the gas-phase ion-pair formation e⁻ + AlH3(AsH3) → AlH3⁻ + AsH3⁺ + e⁻ by CCSD(T)//ωB97X-D3(BJ) (remark: not checked against measurements) -> thermodynamic threshold energy at 0 K 9.75 eV
the gas-phase dissociative ionization e⁻ + SnI → Sn + I⁺ + 2 e⁻ by B2GP-PLYP-D3(BJ)//ωB97X-D3(BJ) (remark: not checked against measurements; an atom's spin-orbit lowering may be too small) -> thermodynamic threshold energy at 0 K 13.09 eV
polar dissociation of an isolated MgF(OH) molecule to Mg(OH)⁺ and F⁻ by electron impact by B2GP-PLYP-D3(BJ)//ωB97X-D3(BJ) (remark: not checked against measurements) -> thermodynamic threshold energy at 0 K 10.09 eV
AlCl2⁺ formation from gas-phase AlHCl2 (e⁻ + AlHCl2 → AlCl2⁺ + H + 2e⁻) by PBE0-D3(BJ)//ωB97X-D3(BJ) (remark: not checked against measurements) -> thermodynamic threshold energy at 0 K 11.29 eV
the gas-phase dissociative electron attachment e⁻ + TiF2(NH2) → TiF(NH2) + F⁻ by ωB97M-V//ωB97X-D3(BJ) (remark: not checked against measurements) -> thermodynamic threshold energy at 0 K 3.13 eV
the gas-phase dissociative ionization e⁻ + GaH2(OEt) → GaH2⁺ + OEt + 2 e⁻ by ωB97M-V//ωB97X-D3(BJ) (remark: not checked against measurements; a structure keeps a stray imaginary mode) -> thermodynamic threshold energy at 0 K 10.89 eV
polar dissociation of an isolated OsH4 molecule to OsH3⁺ and H⁻ by electron impact by ωB97M-V//ωB97X-D3(BJ) (remark: not checked against measurements) -> thermodynamic threshold energy at 0 K 10.61 eV
the gas-phase dissociative ionization e⁻ + Rh(Me-amd) → Rh⁺ + Me-amd + 2 e⁻, Me-amd: N,N'-dimethylacetamidinato by ωB97M-V//ωB97X-D3(BJ) (remark: not checked against measurements; a ground state's spin is unsure; an atom's spin-orbit lowering may be too small) -> thermodynamic threshold energy at 0 K 10.12 eV
gas-phase dissociative ionization e⁻ + Sn(O)Me → SnO + CH3⁺ + 2 e⁻ by r2SCAN-D4//ωB97X-D3(BJ) (remark: not checked against measurements) -> thermodynamic threshold energy at 0 K 10.77 eV
gas-phase ion-pair formation e⁻ + SiCl(OMe) → SiCl⁺ + OCH3⁻ + e⁻ by r2SCAN-D4//ωB97X-D3(BJ) (remark: not checked against measurements) -> thermodynamic threshold energy at 0 K 10.64 eV
gas-phase dissociative ionization e⁻ + BF3(PMe3) → BF2(PMe3) + F⁺ + 2 e⁻ by r2SCAN-D4//ωB97X-D3(BJ) (remark: not checked against measurements) -> thermodynamic threshold energy at 0 K 24.26 eV
the gas-phase dissociative electron attachment e⁻ + InBr3(C2H4) → InBr3⁻ + C2H4 by ωB97M-V//ωB97X-D3(BJ) (remark: not checked against measurements) -> thermodynamic threshold energy at 0 K -1.90 eV